We ran ωB97M-V/SMD//B3LYP-D4 on the Ge-Ge bond-breaking attack of HF2⁻(aq) on the Ge(GeH3)(OH)2-GeH3 cluster model of germanium (1 extra explicit H2O, 1 M etchant, associative mechanism) (remark: this method missed its lab check; with so few waters the barrier may be far off; ωB97M-V's barriers for Ge and SiGe are far above those from measured etch rates) and found that its gas-phase electronic energy term in the Gibbs free energy barrier ΔG‡ at 25 °C is -21.9 kJ mol⁻¹, its ΔΔG‡_solv (continuum model, 25 °C) is 100.2 kJ mol⁻¹, its zero-point energy contribution to the Gibbs free energy of activation at 25 °C is -12.4 kJ mol⁻¹, its thermal enthalpy correction to ΔG‡ (excluding ZPE) at 25 °C is 1.4 kJ mol⁻¹ and its ΔG‡ − ΔH‡ at 25 °C (entropic term, −TΔS‡) is 45.5 kJ mol⁻¹.

When the aqueous cleavage of the Si-N bond of Si(OSi(OH)3)(OH)2-NHSiH3 (a cluster model of nitride with silica on it) by H3PO4 with H3O⁺ (3 further explicit waters, etchant at 1 mol/L, its parts already together, associative path) is calculated with ωB97M-V/SMD//B3LYP-D4 (remark: this method missed its lab check; ωB97M-V's Si-N barriers are far below those from measured etch rates), the gas-phase electronic energy term in the Gibbs free energy barrier ΔG‡ at 25 °C is -123.4 kJ mol⁻¹, the ΔΔG‡_solv (continuum model, 25 °C) is 48.7 kJ mol⁻¹, the zero-point energy contribution to the Gibbs free energy of activation at 25 °C is 30.8 kJ mol⁻¹, the thermal enthalpy correction to ΔG‡ (excluding ZPE) at 25 °C is -9.1 kJ mol⁻¹ and the ΔG‡ − ΔH‡ at 25 °C (entropic term, −TΔS‡) is 79.1 kJ mol⁻¹.

We ran ωB97M-V/SMD//B3LYP-D4 on the aqueous oxidation of the Ge-H bond in GeH3-H by H2O2 with HF (3 more explicit waters, c(etchant) = 1 mol/L, etchant preassembled, oxidation in one step) (remark: this method missed its lab check; B3LYP-D4 and ωB97M-V disagree, so the saddle may be misplaced; probably too high, as this functional overestimates saddles with a long O-O bond; ωB97M-V's barriers for Ge and SiGe are far above those from measured etch rates) and found that its gas-phase electronic energy term in the Gibbs free energy barrier ΔG‡ at 25 °C is 140.6 kJ mol⁻¹, its ΔΔG‡_solv (continuum model, 25 °C) is -12.7 kJ mol⁻¹, its zero-point energy contribution to the Gibbs free energy of activation at 25 °C is -10.9 kJ mol⁻¹, its thermal enthalpy correction to ΔG‡ (excluding ZPE) at 25 °C is 1.8 kJ mol⁻¹ and its ΔG‡ − ΔH‡ at 25 °C (entropic term, −TΔS‡) is 35.5 kJ mol⁻¹.

When HF-mediated Sn–O bond scission in the SnO2 model cluster SnF3-OSn(OH)3 in water (plus 3 explicit H2O, etchant conc. 1 M, route beginning with attachment of the incoming group to the metal) is calculated with ωB97M-V/SMD//B3LYP-D4 (remark: this method missed its lab check; the metal has fewer neighbors than in many solids, so may react far more easily than its film; the metal may hold too few waters; ωB97M-V's barriers on metals are below measured ones; forms with a further bridge, which can be much lower, were left out), the gas-phase electronic energy term in the Gibbs free energy barrier ΔG‡ at 25 °C is 28.3 kJ mol⁻¹, the ΔΔG‡_solv (continuum model, 25 °C) is 44.2 kJ mol⁻¹, the zero-point energy contribution to the Gibbs free energy of activation at 25 °C is -2.2 kJ mol⁻¹, the thermal enthalpy correction to ΔG‡ (excluding ZPE) at 25 °C is 0.0 kJ mol⁻¹ and the ΔG‡ − ΔH‡ at 25 °C (entropic term, −TΔS‡) is -1.1 kJ mol⁻¹.

When Al-N bond breaking by OH⁻(aq) in AlN modeled as an Al(NH2)2(NH3)-NHAl(NH2)2(NH3) cluster (extra explicit H2O: 3, etchant: 1 mol/L, reaction type: hydrolysis) is calculated with ωB97M-V/SMD//B3LYP-D4 (remark: this method missed its lab check; a structure keeps a stray imaginary mode; the metal has fewer neighbors than in many solids, so may react far more easily than its film; the metal may hold too few waters; ωB97M-V's barriers on metals are below measured ones; forms with a further bridge, which can be much lower, were left out), the gas-phase electronic energy term in the Gibbs free energy barrier ΔG‡ at 25 °C is 39.4 kJ mol⁻¹, the ΔΔG‡_solv (continuum model, 25 °C) is -3.2 kJ mol⁻¹, the zero-point energy contribution to the Gibbs free energy of activation at 25 °C is -3.1 kJ mol⁻¹, the thermal enthalpy correction to ΔG‡ (excluding ZPE) at 25 °C is -2.3 kJ mol⁻¹ and the ΔG‡ − ΔH‡ at 25 °C (entropic term, −TΔS‡) is 5.2 kJ mol⁻¹.

We ran ωB97M-V/SMD//B3LYP-D4 on Ge-Ge bond breaking in Ge(OH)-Ge by OH⁻ in water, corner site, ten-atom Ge cage with H termination, (111)-face cluster model (1 M etchant, +3 explicit H2O, direct reaction, no adduct formed) (remark: this method missed its lab check; ωB97M-V's barriers for Ge and SiGe are far above those from measured etch rates) and found that its gas-phase electronic energy term in the Gibbs free energy barrier ΔG‡ at 25 °C is -55.3 kJ mol⁻¹, its ΔΔG‡_solv (continuum model, 25 °C) is 97.4 kJ mol⁻¹, its zero-point energy contribution to the Gibbs free energy of activation at 25 °C is -2.9 kJ mol⁻¹, its thermal enthalpy correction to ΔG‡ (excluding ZPE) at 25 °C is -0.6 kJ mol⁻¹ and its ΔG‡ − ΔH‡ at 25 °C (entropic term, −TΔS‡) is 55.4 kJ mol⁻¹.

When the aqueous oxidation of the Si-Si bond of SiF3-SiH2CH3 (a cluster model of carbon-doped silicon) by H2O2 (explicit solvation by 3 extra waters, 1 molar etchant, oxidation in more than one elementary step) is calculated with ωB97M-V/SMD//B3LYP-D4 (remark: this method missed its lab check), the gas-phase electronic energy term in the Gibbs free energy barrier ΔG‡ at 25 °C is -10.2 kJ mol⁻¹, the ΔΔG‡_solv (continuum model, 25 °C) is 20.4 kJ mol⁻¹, the zero-point energy contribution to the Gibbs free energy of activation at 25 °C is 3.6 kJ mol⁻¹, the thermal enthalpy correction to ΔG‡ (excluding ZPE) at 25 °C is -3.1 kJ mol⁻¹ and the ΔG‡ − ΔH‡ at 25 °C (entropic term, −TΔS‡) is 60.4 kJ mol⁻¹.

We ran ωB97M-V/SMD//B3LYP-D4 on the cleavage of the Si-N bond in Si(NH2)3-NH2 (a Si3N4 model cluster) by aqueous F⁻ (1 extra explicit H2O, 1 M etchant, associative mechanism) (remark: this method missed its lab check; with so few waters the barrier may be far off; ωB97M-V's Si-N barriers are far below those from measured etch rates) and found that its gas-phase electronic energy term in the Gibbs free energy barrier ΔG‡ at 25 °C is -21.3 kJ mol⁻¹, its ΔΔG‡_solv (continuum model, 25 °C) is 33.6 kJ mol⁻¹, its zero-point energy contribution to the Gibbs free energy of activation at 25 °C is 4.8 kJ mol⁻¹, its thermal enthalpy correction to ΔG‡ (excluding ZPE) at 25 °C is 2.7 kJ mol⁻¹ and its ΔG‡ − ΔH‡ at 25 °C (entropic term, −TΔS‡) is 34.7 kJ mol⁻¹.